Computed values

double perovskite Ca2LaNbO6 | r2SCAN meta-GGA | elastic stiffness C46: 3.5 GPa
CsLiSrBr4 in P21/m | r2SCAN+rVV10 | formation energy from the elements: -2.12 eV per atom
Ca3Ag2Au2 in Cmmm | r2SCAN meta-GGA | C_abs/V of a small sphere in water (400–700 nm): 38 μm²/μm³ | C_abs/V of a small sphere in water (700–1350 nm): 7.2 μm²/μm³
Ba3Sc2O5Te in P4/mmm | r2SCAN meta-GGA | shear elastic modulus: 48.0 GPa | modulus of elasticity: 120 GPa | ν: 0.25 | crystal density: 5.62 g/cm³ | bulk modulus of elasticity: 76.6 GPa | universal anisotropic index: 0.56
BaBeTh2N4 in Cmcm | r2SCAN+SOC | spin-orbit-induced spin splitting in the valence band: 0.00 meV | valence-band spin-splitting coefficient α: 0.00 eV Å | conduction band spin-splitting energy: 0.00 meV | spin-splitting parameter α of the conduction band: 0.00 eV Å
Li2AsHS4 in Pmn2_1 | r2SCAN meta-GGA | energy above the convex hull: 52 meV/atom | energy of cohesion: 3.16 eV per atom | crystal density: 2.15 g/cm³
ScNi3B2 in Imma | r2SCAN meta-GGA | Re(ε) at 633 nm: -3.4 | imaginary permittivity ε″ at 633 nm: 16
MgZn2In in Amm2 | r2SCAN meta-GGA | ρ × λ (worst axis): 14.7 ×10⁻¹⁶ Ω m²
CsCd4P3 in P4/mmm | r2SCAN+rVV10 | in-plane (ab) hole effective mass: 1.0 m₀ | mh* (∥ c): 0.29 m₀
BaPbMgBr6 in P-31c | r2SCAN+rVV10 | average Bader volume per Ba atom: 29.0 Å^3 | average Bader volume per Pb atom: 25.3 Å^3 | average Bader volume per Mg atom: 6.0 Å^3 | average Bader volume per Br atom: 41.7 Å^3
Zr3Se4 in P63/m | r2SCAN+rVV10 | N(EF): 0.22 per eV per atom
Sr2Ir4SnSb3 in P-4m2 | r2SCAN meta-GGA | elastic stiffness C11: 171 GPa | elastic stiffness C12: 78.9 GPa | elastic stiffness C13: 107 GPa | elastic stiffness C33: 192 GPa | elastic stiffness C44: 48.1 GPa | elastic stiffness C66: 33.7 GPa